Computed values

Q: What does r2SCAN ΔSCF on r2SCAN+rVV10 geometries give for an N atom (in C4H14N3Sn; bonded to 2 C and Sn; one of 2 alike) of the adsorbed product of the step O-Sn(NMe2)3* + NH3 → O-Sn(NH2)(NMe2)2* + HNMe2 (earlier: Sn(NMe2)4 binds at O-H and loses NMe2 as HNMe2) on α-cristobalite SiO2(101) with 4.9 single silanols per nm² (coverage 0.61 per nm²) (remark: its lab check passed, but had no case like this; the product may have lower forms)?
A: The N 1s core ionization energy (relative to the vacuum level of the surface with no adsorbate, calibrated using one experimental peak) is 404.13 eV.